harmonic transition-state theory on RPBE//rev-vdW-DF2 gives the dissociation of adsorbed CHNCH into adsorbed CHNC and H on Ir(111) a decadic logarithm of the forward rate coefficient in s⁻¹ at 200 °C of 7.2, a decadic logarithm of the forward rate coefficient in s⁻¹ at 300 °C of 8.3, a decadic logarithm of the forward rate coefficient in s⁻¹ at 400 °C of 9.0 and a log10 of the site-normalized backward rate constant in s⁻¹ at unit coverages, 300 °C of 7.6.

r²SCAN gives an extra H atom in amorphous WN (in one cell, at the highest saddle of the easiest endless path, with nearby atoms W 1.76, W 1.79, W 1.84, N 2.00 Å away) (remark: a learned potential made the glass) a Bader charge on H of -0.42 e, an est. partial vol. of H of 1.6 Å³ and a maximum atomic displacement in the host (occurring for W) of 0.14 Å.

rev-vdW-DF2 predicts that scission of surface-bound CHCCHCHCHC into surface-bound CHCCH and CHCHC on Rh(211) (remark: not checked against measurements) has a reaction energy for separately adsorbed reactants and products of 0.15 eV.

scalar-relativistic PBE0 predicts that a pair of neutral Mg and Ni atoms in vacuum (lowest-energy electronic solution found, vs. two non-interacting atoms) (remark: not checked against measurements) has an interatomic potential energy U(r) at r = 1 Å of 51.38 eV, an interatomic potential energy U(r) at r = 1.1 Å of 31.64 eV, an interatomic potential energy U(r) at r = 1.2 Å of 19.96 eV, an interatomic potential energy U(r) at r = 1.3 Å of 12.84 eV, an interatomic potential energy U(r) at r = 1.4 Å of 8.351 eV and an interatomic potential energy U(r) at r = 1.5 Å of 5.450 eV.

r²SCAN gives the Mn_Al-O_i pair in Al [#225] (supercell of 108 sites, pair distance 3.41 Å, 2 shared host neighbours, O with 4 neighbouring Al) a relaxation volume difference ΔΩ_rel (pair minus sum of isolated defects) of 0.5 Å³, a maximum host-atom displacement of 0.17 Å, a Bader charge on Mn of -0.39 e, a shortest Mn-Al interatomic distance of 2.75 Å, an off-center displacement of Mn of 0.05 Å and a Bader charge on O of -1.86 e.

RPBE predicts that interfacial Mn in the Mo(110)/Ti-TiN(111) coincidence interface (Ti-terminated TiN) (solute coverage 1 atom per 0.98 nm², 14:13 coincidence cell, 0.8° rotation, TiN strained 0.2% and -2.7%) (remark: the same calculation in r2SCAN missed its lab check; an idealized interface, with no sites tried inside the TiN) has a Rice-Wang strengthening energy per solute atom (positive = strengthening, negative = embrittling), solute remaining on the Mo surface of -0.37 eV.

DD-PBE0 on HSE06 geometries gives substitutional N on the O site in argutite (GeO2) (charge +2, spin 1/2, about C1 symmetry, nucleus: O with 3 Ge at 1.89 to 1.92 Å, 2.34 Å from the atom with the most spin) (remark: this charge is never the stable one) an isotropic ¹⁷O hyperfine constant A_iso of -11.8 MHz, an anisotropic ¹⁷O hyperfine coupling constant b (A∥ = a + 2b) of -14.8 MHz, an oxygen-17 quadrupole coupling constant (QCC) of 7.47 MHz and an atomic spin population (Voronoi partitioning) of 0.078 electrons.

HSE gives a doubly H-occupied O vacancy in amorphous indium zinc oxide (In/Zn = 1/2) (averaged across sites, E_F at the CBM, relative to half the O2 and half the H2 energies) (remark: a learned potential made the glass; not checked against measurements) a formation energy of the defect in the +2 charge state of 1.89 eV and a formation energy of the defect in the 0 charge state of 3.42 eV.

RPBE//r²SCAN+rVV10 gives the etch step (*Si)GeF3 + F2(g) → *SiF + GeF4(g) (F2 breaking the last Ge-Si back bond) on Si(111) covered by 1 ML H (one per top Si atom) (1.15 nm² surface cell) (remark: not checked against measurements) a ΔE_rxn (separated reactants → separated products) of -6.09 eV.

r²SCAN-D4//ωB97X-D3(BJ) predicts that cleavage of the Ta(OH)3–OH bond in gas-phase Ta(OH)4 (remark: not checked against measurements) has a bond cleavage energy at 0 K of 4.64 eV.

r²SCAN+rVV10 on rev-vdW-DF2 geometries predicts that an ordered monolayer of the carboxylic acid C13H26O2 (R-COOH → RCOO* + ½ H2, R = dodecyl) on clean Ta(110) (coverage 4.35 molecules nm⁻², 1 per surface cell) (remark: not checked against measurements; a carboxylate has bent over, and binds through its carbon too) has an energy of reaction per attached molecule starting from the unfunctionalised substrate and the gas (negative if downhill) of -4.57 eV.

r²SCAN on HSE06 geometries predicts that a defect pair of substitutional P on the Si site and substitutional As on the Si site in quartz (SiO2) [#154] (charge +1, spin 1/2, about C1 symmetry, nucleus: P with 4 O at 1.52 to 1.54 Å, part of the defect, 3.14 Å from the atom with the most spin) (remark: this charge is never the stable one; the isotropic part lacks core polarization) has a ³¹P isotropic hyperfine interaction a_iso of -4.89 MHz and a b(³¹P) (A∥ = a + 2b) of 5.57 MHz.

ωB97M-V/C-PCM//B3LYP-D4 gives the breaking of the Si–O bond by an aqueous F⁻ ion in a Si(OSiH3)2(NH2)-OSiH3 cluster representing silicon oxynitride (3 additional explicit water molecules, 1 M etchant, associative pathway, not the lowest path found) (remark: this method missed its lab check) a Gibbs energy of activation at 25 °C taken as the largest increase from the reactants or any preceding minimum of 80.0 kJ mol⁻¹.

transition-state theory with Eckart tunneling on ωB97M-V//ωB97X-D3(BJ) predicts that the gas-phase oxidative addition Ru(CO)4 + HCl → RuHCl(CO)4 (remark: this method missed its lab check on rates; part of the path wasn't followed, so the barrier may be higher; overstated, as the saddle lies below the reactants; may be far slower at low pressure) has a log10 k_HPL at 100 °C (k in cm³/molecule/s) of -11.1, a log10 k_HPL at 200 °C (k in cm³/molecule/s) of -11.6, a log10 k_HPL at 300 °C (k in cm³/molecule/s) of -11.9 and a log10 k_HPL at 400 °C (k in cm³/molecule/s) of -12.0.

HSE06-D3(BJ)//r²SCAN+rVV10 predicts that the reaction Ga* + 3 F* + 3 CH4(g) → Ga(CH3)3(g) + 3 HF(g) at the added Ga atom (originally bonded to 6 F) on GaF3(01-12) with one added GaF3 unit (2.01 nm² cell) (remark: r2SCAN+rVV10 missed its lab check on which materials etch) has an overall energy of reaction per atom etched of 5.18 eV.

r²SCAN + T-matrix and Boltzmann transport gives As on Al's site in α-Al2O3 [R-3c] (charge +2, no free-carrier scattering, averaged over directions) (remark: this method missed its lab check on dopants that give free carriers; the defect's scattering is probably a little low) a lattice thermal conductivity at 300 K for a defect concentration of 1 × 10¹⁷ cm⁻³ of 39.5 W m-1 K-1, a lattice component of the thermal conductivity at 300 K with 1 × 10¹⁸ defects per cm³ of 39.4 W m-1 K-1, a κ_ph (T = 300 K, n_def = 1 × 10¹⁹ cm⁻³) of 38.6 W m-1 K-1, a 300 K lattice thermal conductivity at a defect density of 1E20 cm-3 of 32.7 W m-1 K-1 and a phonon thermal conductivity at 300 K and a defect density of 1 × 10²¹ cm⁻³ of 19.2 W m-1 K-1.

r²SCAN+rVV10 predicts that the reaction C5H13O2Si* + H2O → C5H14O2Si + OH* at a full inhibitor layer of trimethoxy(propyl)silane (bound by Si(nPr)(OMe)3 → SiC5H13O2* + CH2O* + ½ H2; 2.0 per nm²) on clean Mo(110) (1.54 nm² supercell) (remark: this method missed its lab check on layers' densities and losses; the saddle may be that of another motion) has an activation barrier relative to the adsorbed state of 0.63 eV, an E_TS − E(separated reactants) of 0.03 eV and a largest local barrier along the path, from an on-path minimum of 1.76 eV.

rev-vdW-DF2 predicts that HI adsorbed on Ni-terminated δ-Ni2Si(100) (axes b < a < c) has a ΔE_ZPE upon adsorption of 0.03 eV, an adsorbate net charge from Bader charge analysis of 0.11 e, a work function shift on adsorption at 1 adsorbate per 1.05 nm² of -0.59 eV and a highest harmonic vibrational frequency of the adsorbate of 2070 1/cm.

r²SCAN on r²SCAN+rVV10 geometries gives Ce in place of Al at the 180° domain wall on (10-10) in wurtzite AlN (the zigzag inversion boundary IDB*, charge +1, one defect per 93 Å² of wall) (remark: not checked against measurements; uncorrected for its images' field, which can attract the wall) a binding energy between defect and domain wall, E_b > 0 for attraction of 0.063 eV and a defect energy offset between the two domains, magnitude of 0.000 eV.

CCSD(T)//ωB97X-D3(BJ) predicts that gaseous Zr(NEt2) (name: (diethylamido)zirconium) (remark: not checked against measurements; a ground state's spin is unsure) has a vertical ionization potential of 5.84 eV, an AIE (cation rearranges) of 5.69 eV, a vertical electron affinity of 0.29 eV and an EA_ad of 0.42 eV.

r²SCAN predicts that a Zn atom (bonded to 4 O; to 5 O without the defect; 2.81 Å from the defect) at interstitial H (charge -1; as H on metal; nearest metals Ga at 1.7 Å, In at 2.1 Å, In at 2.4 Å, Zn at 2.8 Å and In at 3.0 Å) in amorphous oxide with a metal composition of In:Ga:Zn = 1:2:1 (remark: such values missed their lab check; a learned potential made the glass; usually not the lowest form at this charge; includes a lasting rearrangement of the glass) has a QCC C_Q for Zn-67 of 18.0 MHz and an EFG tensor asymmetry of 0.66.

r²SCAN gives one N atom replacing one O atom in amorphous In-Ga-Zn oxide (In:Ga:Zn atomic ratio 3:2:1) (charge +1, as N bonded to an O, with O bonded to In at 2.26 Å, In at 2.38 Å, and N bonded to Ga at 1.93 Å, Ga at 1.98 Å, In at 2.26 Å) (remark: a learned potential made the glass) a bond length d(O-N) of 1.500 Å, a highest local vibrational mode frequency of the defect (harmonic, frozen host) of 799 1/cm, a q_Bader of that O of -0.86 e and a q_Bader of that N of -0.90 e.

r²SCAN+rVV10 gives the antipolar Pbca phase of ZrO2 with 6.25% of the cations replaced by Gd, another 3.12% by Ti and 1.56% of the O atoms removed for charge compensation (zero stress, one Zr29Gd2TiO63 special quasirandom structure (SQS)) an average Bader charge of Gd of 2.21 e, an average Bader charge of Zr of 2.68 e, an average Bader charge of Ti of 2.34 e and an average Bader charge of O of -1.34 e.

ωB97M-V//ωB97X-D3(BJ) gives the entrance-channel complex of the gas-phase Ga(CH3)3 + HCOOH → Ga(HCOO)(CH3)2 + CH4 protolysis (singlet spin state) (remark: not checked against measurements) a ΔH(298 K) relative to separated reactants of -49.9 kJ mol⁻¹.